Cu3V (Pmmn) by DFT (r2SCAN) -> density 8.428 g/cm³, mean distance to the nearest neighbour 2.498 Å, lattice constant a 4.164 Å, lattice constant b 5.400 Å, lattice constant c 4.233 Å, shortest distance from Cu to another atom 2.495 Å
ZrSe2 (Pca21) by DFT-PBEsol -> density 6.134 g/cm³, mean distance to the nearest neighbour 2.634 Å, lattice constant a 6.674 Å, lattice constant b 6.335 Å, lattice constant c 6.381 Å, mean distance from the Se site to its first shell of neighbours 2.736 Å [expt.: ZrSe2 (P-3m1): density = 5.47 g/cm³]
Ba2Cd2Cu2Te5 (C2/m) by hybrid DFT (HSE06) -> density 5.976 g/cm³, mean distance to the nearest neighbour 2.841 Å, lattice constant a 15.81 Å, lattice constant b 4.600 Å, lattice constant c 10.50 Å, β of the conventional cell 113.1 °
Al4MnPd2 (R-3m) by DFT-PBEsol -> density 6.026 g/cm³, mean distance to the nearest neighbour 2.537 Å, lattice constant a 4.203 Å, lattice constant c 20.31 Å, mean distance from the Pd site to its 11 nearest neighbours 2.664 Å
Al5Cu4Ru (C2/m) by DFT (r2SCAN) -> density 5.827 g/cm³, mean distance to the nearest neighbour 2.462 Å, lattice constant a 12.08 Å, lattice constant b 4.038 Å, lattice constant c 6.798 Å, β of the conventional cell 122.6 °
C12H12Cl4AgN2 (P-1) by r2SCAN+D3(BJ) -> density 2.028 g/cm³, mean distance to the nearest neighbour 1.309 Å, lattice constant a 6.729 Å, lattice constant b 7.266 Å, lattice constant c 8.365 Å, mean distance from the Ag site to its 4 nearest neighbours 2.455 Å
W2NiPt (P4/mmm) by DFT (r2SCAN) -> density 18.02 g/cm³, mean distance to the nearest neighbour 2.659 Å
BeMgSe4Zn2 (Aem2) by hybrid DFT (HSE06) -> density 4.497 g/cm³, mean distance to the nearest neighbour 2.344 Å, lattice constant a 7.935 Å, lattice constant b 7.925 Å, lattice constant c 11.28 Å
PbSe3Sn (Amm2) by DFT (r2SCAN) -> density 5.637 g/cm³, mean distance to the nearest neighbour 2.727 Å, lattice constant a 5.396 Å, lattice constant b 5.801 Å, lattice constant c 10.59 Å, mean distance from the Sn site to its 6 nearest neighbours 2.934 Å
indium metal (In) (Immm) by DFT-PBEsol -> density 7.430 g/cm³, mean distance to the nearest neighbour 3.138 Å, lattice constant a 3.138 Å, lattice constant b 3.248 Å, lattice constant c 5.036 Å, mean distance from the In site to its 6 nearest neighbours 3.256 Å [expt.: In (distorted ccp, I4/mmm): density = 7.31 g/cm³]
FeO6RuTi2 (Cm) by DFT (r2SCAN) -> density 4.099 g/cm³, mean distance to the nearest neighbour 1.870 Å, lattice constant a 5.370 Å, lattice constant b 5.642 Å, lattice constant c 9.441 Å, β of the conventional cell 99.10 °
Mo4TaTi (F-43m) by DFT (r2SCAN) -> density 10.02 g/cm³, mean distance to the nearest neighbour 2.769 Å, lattice constant a 7.406 Å, mean distance from the Mo site to its 6 nearest neighbours 2.618 Å
VPdAu6 (C2/m) by DFT (r2SCAN) -> density 16.40 g/cm³, mean distance to the nearest neighbour 2.854 Å, lattice constant a 8.990 Å, lattice constant b 4.109 Å, lattice constant c 8.259 Å, β of the conventional cell 117.2 °
Mg3Pt2 (P-3m1) by DFT (r2SCAN) -> density 8.382 g/cm³, mean distance to the nearest neighbour 2.677 Å, lattice constant a 4.442 Å, lattice constant c 5.369 Å, mean distance from the Mg site to its first shell of neighbours 2.885 Å
NaReO4 (I41/amd) by DFT-PBEsol -> density 4.538 g/cm³, lattice constant a 6.181 Å, lattice constant c 10.47 Å, mean distance from the Na site to its 12 nearest neighbours 3.207 Å [expt.: NaReO4 (I41/a): density = 5.39 g/cm³]
tin dichloride (SnCl2) (P-3m1) by r2SCAN+rVV10 -> density 3.563 g/cm³, mean distance to the nearest neighbour 2.860 Å, lattice constant a 4.234 Å, lattice constant c 5.691 Å, shortest distance from Sn to another atom 2.860 Å [expt.: SnCl2 (phase not stated): density = 3.95 g/cm³ (orthorhombic)]
ordered Cd0.6Hg0.4S0.6Te0.4 (I-4m2) by DFT-PBEsol -> density 6.338 g/cm³, mean distance to the nearest neighbour 2.608 Å, lattice constant a 4.341 Å, lattice constant c 30.30 Å, mean distance from the Hg site to its 4 nearest neighbours 2.682 Å
In2SeSn (Pmm2) by DFT (r2SCAN) -> density 5.340 g/cm³, mean distance to the nearest neighbour 2.779 Å
HfTa3Zr4 (Cmmm) by DFT (r2SCAN) -> density 10.76 g/cm³, mean distance to the nearest neighbour 2.954 Å, lattice constant a 7.074 Å, lattice constant b 13.85 Å, lattice constant c 3.420 Å, mean distance from the Zr site to its 14 nearest neighbours 3.214 Å
Rh3Ta (I4/mmm) by DFT-PBEsol -> density 14.24 g/cm³, mean distance to the nearest neighbour 2.707 Å, lattice constant a 3.858 Å, lattice constant c 15.34 Å, mean distance from the Rh site to its 12 nearest neighbours 2.723 Å
CGePb (I-4m2) by DFT (r2SCAN) -> density 8.105 g/cm³, mean distance to the nearest neighbour 2.297 Å, lattice constant a 3.309 Å, lattice constant c 21.84 Å, mean distance from the Pb site to its 2 nearest neighbours 2.314 Å
TiMnAu6 (P4/mmm) by DFT (r2SCAN) -> density 15.40 g/cm³, mean distance to the nearest neighbour 2.881 Å, lattice constant a 4.074 Å, mean distance from the Au site to its 12 nearest neighbours 2.904 Å
GaSb5Sc2Y2 (R-3m) by DFT (r2SCAN) -> density 5.794 g/cm³, mean distance to the nearest neighbour 2.976 Å, lattice constant a 4.223 Å, lattice constant c 52.68 Å, mean distance from the Sb site to its 6 nearest neighbours 3.006 Å
AgF6NiRb2 (Fm-3m) by DFT (r2SCAN) -> density 5.040 g/cm³, mean distance to the nearest neighbour 2.180 Å, lattice constant a 8.411 Å, mean distance from the Ni site to its 6 nearest neighbours 1.940 Å